Calculated properties

formula & space group & theory & remark & result \\
\hline
Ba2InSn7 & P-4m2, No. 115 & r²SCAN & - & elastic tensor component C11 62.9 GPa; elastic tensor component C12 41.0 GPa; elastic tensor component C13 25.6 GPa; elastic tensor component C33 57.4 GPa; elastic tensor component C44 10.6 GPa; elastic tensor component C66 2.3 GPa \\
MgTi5Ga3 & P63/mcm, No. 193 & r²SCAN & - & elastic tensor component C11 226 GPa; elastic tensor component C12 89.3 GPa; elastic tensor component C13 41.4 GPa; elastic tensor component C33 239 GPa; elastic tensor component C44 67.6 GPa \\
CuNi2TeO6 & P1, No. 1 & r2SCAN+U & - & elastic tensor component C24 22.4 GPa; elastic tensor component C25 -9.8 GPa; elastic tensor component C26 -5.1 GPa; elastic tensor component C34 22.8 GPa; elastic tensor component C35 -10.5 GPa; elastic tensor component C36 2.1 GPa \\
Ba2Pb3O8 & C2/m, No. 12 & r²SCAN & - & elastic tensor component C46 -1.3 GPa \\
Ca3Ga3Si2 & Cmcm, No. 63 & r²SCAN & - & elastic tensor component C44 37.7 GPa; elastic tensor component C55 47.9 GPa; elastic tensor component C66 35.9 GPa \\
InGaCr2O6 & R3, No. 146 & r2SCAN+U & - & elastic tensor component C15 -8.2 GPa \\
Hg3(SeO4)(TeO3)2 & P21, No. 4 & r2SCAN+rVV10 & - & elastic tensor component C46 0.4 GPa \\
Ba2RhO3F & P4/nmm, No. 129 & r²SCAN & - & elastic tensor component C11 216 GPa; elastic tensor component C12 49.2 GPa; elastic tensor component C13 63.0 GPa; elastic tensor component C33 120 GPa; elastic tensor component C44 28.8 GPa; elastic tensor component C66 49.3 GPa \\
CuAu6Zn5 & Cmmm, No. 65 & r²SCAN & - & elastic tensor component C44 53.9 GPa; elastic tensor component C55 56.2 GPa; elastic tensor component C66 3.1 GPa \\
Hf2GaSi & P21/m & r²SCAN & - & elastic tensor component C11 300 GPa; elastic tensor component C12 69.8 GPa; elastic tensor component C13 87.6 GPa; elastic tensor component C22 262 GPa; elastic tensor component C23 106 GPa; elastic tensor component C33 223 GPa \\
Sr7V4Te12O41 & P-1, No. 2 & r²SCAN & - & elastic tensor component C11 90.9 GPa; elastic tensor component C12 16.8 GPa; elastic tensor component C13 15.4 GPa; elastic tensor component C22 68.0 GPa; elastic tensor component C23 24.7 GPa; elastic tensor component C33 104 GPa \\
Pr2Ni2In & P4/mbm & r²SCAN & - & elastic tensor component C11 101 GPa; elastic tensor component C12 57.8 GPa; elastic tensor component C13 61.4 GPa; elastic tensor component C33 102 GPa; elastic tensor component C44 42.4 GPa; elastic tensor component C66 38.4 GPa \\
Sr6FeIr2O12 & C2/m & r2SCAN+U & - & elastic tensor component C44 65.3 GPa; elastic tensor component C55 64.8 GPa; elastic tensor component C66 94.5 GPa; elastic tensor component C15 -0.4 GPa; elastic tensor component C25 -0.5 GPa; elastic tensor component C35 0.7 GPa \\
Ca2FeO3Cl & P4/nmm & r2SCAN+U & - & elastic tensor component C11 166 GPa; elastic tensor component C12 89.9 GPa; elastic tensor component C13 39.6 GPa; elastic tensor component C33 62.5 GPa; elastic tensor component C44 46.3 GPa; elastic tensor component C66 76.8 GPa \\
Mo2Ir2PtB5 & Imm2, No. 44 & r²SCAN & - & elastic tensor component C11 493 GPa; elastic tensor component C12 186 GPa; elastic tensor component C13 170 GPa; elastic tensor component C22 601 GPa; elastic tensor component C23 202 GPa; elastic tensor component C33 464 GPa \\
BaBS3 & P1 & r2SCAN+rVV10 & - & elastic tensor component C45 -2.8 GPa; elastic tensor component C46 -1.1 GPa; elastic tensor component C56 0.0 GPa \\
C15H14O2 & P-1, No. 2 & r2SCAN+rVV10 & - & elastic tensor component C44 3.0 GPa; elastic tensor component C55 7.6 GPa; elastic tensor component C66 4.4 GPa; elastic tensor component C14 0.0 GPa; elastic tensor component C15 -1.0 GPa; elastic tensor component C16 0.0 GPa \\
YMn2GeC & Cmcm, No. 63 & r²SCAN & - & elastic tensor component C44 65.5 GPa; elastic tensor component C55 91.5 GPa; elastic tensor component C66 70.5 GPa \\
MgFeB4 & Cmmm & r²SCAN & - & elastic tensor component C11 544 GPa; elastic tensor component C12 76.6 GPa; elastic tensor component C13 66.3 GPa; elastic tensor component C22 517 GPa; elastic tensor component C23 67.2 GPa; elastic tensor component C33 396 GPa \\
CsLiGd2O4 & Cmcm, No. 63 & r²SCAN & - & elastic tensor component C44 42.6 GPa; elastic tensor component C55 60.8 GPa; elastic tensor component C66 30.2 GPa \\
Fe2ScSnO6 & P1, No. 1 & r2SCAN+U & - & elastic tensor component C44 66.7 GPa; elastic tensor component C55 81.9 GPa; elastic tensor component C66 82.6 GPa; elastic tensor component C14 -0.1 GPa; elastic tensor component C15 4.7 GPa; elastic tensor component C16 1.2 GPa \\
C10H11NO4 & P-1, No. 2 & r2SCAN+rVV10 & - & elastic tensor component C24 -0.3 GPa; elastic tensor component C25 1.5 GPa; elastic tensor component C26 -0.5 GPa; elastic tensor component C34 -18.9 GPa; elastic tensor component C35 17.5 GPa; elastic tensor component C36 -10.1 GPa \\
Ce(OH)2Cl & P21/m, No. 11 & r2SCAN+U & - & elastic tensor component C46 1.4 GPa \\
Nb2RuB2 & P4/mbm & r²SCAN & - & elastic tensor component C11 529 GPa; elastic tensor component C12 131 GPa; elastic tensor component C13 211 GPa; elastic tensor component C33 391 GPa; elastic tensor component C44 199 GPa; elastic tensor component C66 182 GPa \\
ZrRhGe & Pnma, No. 62 & r²SCAN & - & elastic tensor component C11 272 GPa; elastic tensor component C12 121 GPa; elastic tensor component C13 112 GPa; elastic tensor component C22 266 GPa; elastic tensor component C23 152 GPa; elastic tensor component C33 302 GPa \\
DyPdGe & Imm2, No. 44 & r²SCAN & - & elastic tensor component C11 202 GPa; elastic tensor component C12 56.3 GPa; elastic tensor component C13 108 GPa; elastic tensor component C22 147 GPa; elastic tensor component C23 66.9 GPa; elastic tensor component C33 192 GPa \\
Zr5S8 & C2/m, No. 12 & r²SCAN & - & elastic tensor component C44 46.8 GPa; elastic tensor component C55 41.1 GPa; elastic tensor component C66 38.7 GPa; elastic tensor component C15 2.1 GPa; elastic tensor component C25 -6.6 GPa; elastic tensor component C35 4.6 GPa \\
Ba10(PO4)6S & P-3, No. 147 & r²SCAN & - & elastic tensor component C11 101 GPa; elastic tensor component C12 43.8 GPa; elastic tensor component C13 46.9 GPa; elastic tensor component C33 116 GPa; elastic tensor component C44 30.8 GPa; elastic tensor component C14 -2.3 GPa \\
Y3ZnN & Cmcm, No. 63 & r²SCAN & - & elastic tensor component C11 156 GPa; elastic tensor component C12 50.3 GPa; elastic tensor component C13 48.8 GPa; elastic tensor component C22 127 GPa; elastic tensor component C23 50.1 GPa; elastic tensor component C33 143 GPa \\
LaYPdAu & Amm2, No. 38 & r²SCAN & - & elastic tensor component C44 18.6 GPa; elastic tensor component C55 31.1 GPa; elastic tensor component C66 29.1 GPa \\
Y3BC3 & P4/mmm, No. 123 & r²SCAN & elastically unstable & elastic tensor component C11 249 GPa; elastic tensor component C12 55.4 GPa; elastic tensor component C13 53.2 GPa; elastic tensor component C33 264 GPa; elastic tensor component C44 -31.7 GPa; elastic tensor component C66 96.8 GPa \\
β-ReCl4 & P2/c, No. 13 & r2SCAN+rVV10 & - & elastic tensor component C44 9.5 GPa; elastic tensor component C55 14.8 GPa; elastic tensor component C66 9.8 GPa; elastic tensor component C15 -0.8 GPa; elastic tensor component C25 -0.1 GPa; elastic tensor component C35 -1.5 GPa \\